Simulation summary

Compound	Space group	System	Theory	Remark	Result
sinoite (Si2N2O)	-	O–O defect pair (O_N–O_N), most stable configuration of each charge state	HSE	not checked against measurements	hydrostatic strain-induced shift in formation energy for charge state q = -2 at ΔV/V = -1.5%, with E_F at the valence band maximum 146 meV; hydrostatic strain-induced shift in formation energy for charge state q = -2 at ΔV/V = +1.5%, with E_F at the valence band maximum -135 meV; change in defect formation energy at -2% biaxial strain in the (001) plane for charge state -2, with the Fermi level at the VBM 210 meV; change in defect formation energy at +2% biaxial strain in the (001) plane for charge state -2, with the Fermi level at the VBM -212 meV; formation energy relative to the unstrained crystal at -1% strain under [100] uniaxial stress, charge -2, Fermi energy at the valence band edge -6 meV; formation energy relative to the unstrained crystal at +1% strain under [100] uniaxial stress, charge -2, Fermi energy at the valence band edge -10 meV
Si	-	Rh substitutional, most stable configuration of each charge state	HSE	the spin is unsure	hydrostatic strain-induced shift in formation energy for charge state q = -1 at ΔV/V = -1.5%, with E_F at the valence band maximum -56 meV; hydrostatic strain-induced shift in formation energy for charge state q = -1 at ΔV/V = +1.5%, with E_F at the valence band maximum 51 meV; change in defect formation energy at -2% biaxial strain in the (001) plane, most favorable orientation, charge state -1, Fermi level at the VBM -415 meV; change in defect formation energy at +2% biaxial strain in the (001) plane, most favorable orientation, charge state -1, Fermi level at the VBM -252 meV; strain-induced shift in formation energy for the lowest-energy defect orientation, uniaxial stress along [110], -1% strain, q = -1, E_F = E_VBM -152 meV; strain-induced shift in formation energy for the lowest-energy defect orientation, uniaxial stress along [110], +1% strain, q = -1, E_F = E_VBM -149 meV
ordered Hf0.5Zr0.5O2	No. 7	vacancy–C defect pair (V_O–C_O), ordered alloy, ground-state structure in each charge state	HSE	not checked against measurements	ΔE^f (q = 0, hydrostatic, ΔV/V_0 = -1.5%) 74 meV; ΔE^f (q = 0, hydrostatic, ΔV/V_0 = +1.5%) -74 meV; E_form(ε_biax = -2%) − E_form(ε_biax = 0), (001) plane, q = 0 -59 meV; E_form(ε_biax = +2%) − E_form(ε_biax = 0), (001) plane, q = 0 2 meV; change in defect formation energy at -1% strain under uniaxial stress along [100], charge state 0 -98 meV; change in defect formation energy at +1% strain under uniaxial stress along [100], charge state 0 88 meV
o-HfO2	No. 29	interstitial O, most stable configuration of each charge state	HSE	not checked against measurements	hydrostatic strain-induced shift in formation energy for charge state q = -2 at ΔV/V = -1.5%, with E_F at the valence band maximum 158 meV; hydrostatic strain-induced shift in formation energy for charge state q = -2 at ΔV/V = +1.5%, with E_F at the valence band maximum -159 meV; change in defect formation energy at -2% biaxial strain in the (001) plane for charge state -2, with the Fermi level at the VBM -67 meV; change in defect formation energy at +2% biaxial strain in the (001) plane for charge state -2, with the Fermi level at the VBM -113 meV; formation energy relative to the unstrained crystal at -1% strain under [100] uniaxial stress, charge -2, Fermi energy at the valence band edge -34 meV; formation energy relative to the unstrained crystal at +1% strain under [100] uniaxial stress, charge -2, Fermi energy at the valence band edge 17 meV
quartz (SiO2)	No. 154	Zn incorporated on the Si sublattice, most stable configuration of each charge state	HSE	not checked against measurements	hydrostatic strain-induced shift in formation energy for charge state q = -2 at ΔV/V = -1.5%, with E_F at the valence band maximum 38 meV; hydrostatic strain-induced shift in formation energy for charge state q = -2 at ΔV/V = +1.5%, with E_F at the valence band maximum -41 meV; change in defect formation energy at -2% biaxial strain in the (001) plane for charge state -2, with the Fermi level at the VBM 123 meV; change in defect formation energy at +2% biaxial strain in the (001) plane for charge state -2, with the Fermi level at the VBM -161 meV; strain-induced shift in formation energy for the lowest-energy defect orientation, uniaxial stress along [100], -1% strain, q = -2, E_F = E_VBM 5 meV; strain-induced shift in formation energy for the lowest-energy defect orientation, uniaxial stress along [100], +1% strain, q = -2, E_F = E_VBM -73 meV
GaN	-	F–F defect pair (F_N–F_N), most stable configuration of each charge state	HSE	not checked against measurements	hydrostatic strain-induced shift in formation energy for charge state q = +2 at ΔV/V = -1.5%, with E_F at the valence band maximum 212 meV; hydrostatic strain-induced shift in formation energy for charge state q = +2 at ΔV/V = +1.5%, with E_F at the valence band maximum -218 meV; change in defect formation energy at -2% biaxial strain in the (001) plane for charge state +2, with the Fermi level at the VBM 540 meV; change in defect formation energy at +2% biaxial strain in the (001) plane for charge state +2, with the Fermi level at the VBM -379 meV; strain-induced shift in formation energy for the lowest-energy defect orientation, uniaxial stress along [100], -1% strain, q = +2, E_F = E_VBM 128 meV; strain-induced shift in formation energy for the lowest-energy defect orientation, uniaxial stress along [100], +1% strain, q = +2, E_F = E_VBM -120 meV
4H-SiC	No. 186	O–B defect pair (O_i–B_C), most stable configuration of each charge state	HSE	not checked against measurements	hydrostatic strain-induced shift in formation energy for charge state q = -1 at ΔV/V = -1.5%, with E_F at the valence band maximum 312 meV; hydrostatic strain-induced shift in formation energy for charge state q = -1 at ΔV/V = +1.5%, with E_F at the valence band maximum -307 meV; change in defect formation energy at -2% biaxial strain in the (001) plane for charge state -1, with the Fermi level at the VBM 857 meV; change in defect formation energy at +2% biaxial strain in the (001) plane for charge state -1, with the Fermi level at the VBM -1007 meV; strain-induced shift in formation energy for the lowest-energy defect orientation, uniaxial stress along [100], -1% strain, q = -1, E_F = E_VBM -1 meV; strain-induced shift in formation energy for the lowest-energy defect orientation, uniaxial stress along [100], +1% strain, q = -1, E_F = E_VBM -278 meV
cubic Sc2O3	-	vacancy–vacancy defect pair (V_O–V_O), most stable configuration of each charge state	HSE	the supercell may bias an open shell's anisotropy; not checked against measurements	hydrostatic strain-induced shift in formation energy for charge state q = +1 at ΔV/V = -1.5%, with E_F at the valence band maximum 5 meV; hydrostatic strain-induced shift in formation energy for charge state q = +1 at ΔV/V = +1.5%, with E_F at the valence band maximum -16 meV; change in defect formation energy at -2% biaxial strain in the (001) plane, most favorable orientation, charge state +1, Fermi level at the VBM 30 meV; change in defect formation energy at +2% biaxial strain in the (001) plane, most favorable orientation, charge state +1, Fermi level at the VBM 19 meV; strain-induced shift in formation energy for the lowest-energy defect orientation, uniaxial stress along [110], -1% strain, q = +1, E_F = E_VBM -21 meV; strain-induced shift in formation energy for the lowest-energy defect orientation, uniaxial stress along [110], +1% strain, q = +1, E_F = E_VBM -16 meV
rutile GeO2	No. 136	O vacancy, most stable configuration of each charge state	HSE	not checked against measurements	hydrostatic strain-induced shift in formation energy for charge state q = +2 at ΔV/V = -1.5%, with E_F at the valence band maximum 74 meV; hydrostatic strain-induced shift in formation energy for charge state q = +2 at ΔV/V = +1.5%, with E_F at the valence band maximum -93 meV; change in defect formation energy at -2% biaxial strain in the (001) plane for charge state +2, with the Fermi level at the VBM 29 meV; change in defect formation energy at +2% biaxial strain in the (001) plane for charge state +2, with the Fermi level at the VBM -202 meV; formation energy relative to the unstrained crystal at -1% strain under [100] uniaxial stress, charge +2, Fermi energy at the valence band edge -2 meV; formation energy relative to the unstrained crystal at +1% strain under [100] uniaxial stress, charge +2, Fermi energy at the valence band edge -32 meV
InGaZnO4	P2/m	Sn on Ga's site, with its cations ordered, in its lowest form at each charge	HSE	not checked against measurements	hydrostatic strain-induced shift in formation energy for charge state q = +1 at ΔV/V = -1.5%, with E_F at the valence band maximum 156 meV; hydrostatic strain-induced shift in formation energy for charge state q = +1 at ΔV/V = +1.5%, with E_F at the valence band maximum -150 meV; change in defect formation energy at -2% biaxial strain in the (001) plane for charge state +1, with the Fermi level at the VBM -12 meV; change in defect formation energy at +2% biaxial strain in the (001) plane for charge state +1, with the Fermi level at the VBM 33 meV; formation energy relative to the unstrained crystal at -1% strain under [100] uniaxial stress, charge +1, Fermi energy at the valence band edge 4 meV; formation energy relative to the unstrained crystal at +1% strain under [100] uniaxial stress, charge +1, Fermi energy at the valence band edge -4 meV
WC-type TaN	-	Sn incorporated on the Ta sublattice	GGA-PBEsol	a doubtful electronic state; not checked against measurements	hydrostatic strain-induced shift in formation energy at ΔV/V = -1.5% 150 meV; hydrostatic strain-induced shift in formation energy at ΔV/V = +1.5% -154 meV; strain-induced change in formation energy, (001) biaxial strain of -2% 142 meV; strain-induced change in formation energy, (001) biaxial strain of +2% -199 meV; change in defect formation energy at -1% strain under uniaxial stress along [100] 37 meV; change in defect formation energy at +1% strain under uniaxial stress along [100] -22 meV
cubic ZnS	-	Ge incorporated on the Zn sublattice, most stable configuration of each charge state	HSE	not checked against measurements	hydrostatic strain-induced shift in formation energy for charge state q = +2 at ΔV/V = -1.5%, with E_F at the valence band maximum 75 meV; hydrostatic strain-induced shift in formation energy for charge state q = +2 at ΔV/V = +1.5%, with E_F at the valence band maximum -74 meV; change in defect formation energy at -2% biaxial strain in the (001) plane for charge state +2, with the Fermi level at the VBM 192 meV; change in defect formation energy at +2% biaxial strain in the (001) plane for charge state +2, with the Fermi level at the VBM 104 meV; formation energy relative to the unstrained crystal at -1% strain under [110] uniaxial stress, charge +2, Fermi energy at the valence band edge 104 meV; formation energy relative to the unstrained crystal at +1% strain under [110] uniaxial stress, charge +2, Fermi energy at the valence band edge 30 meV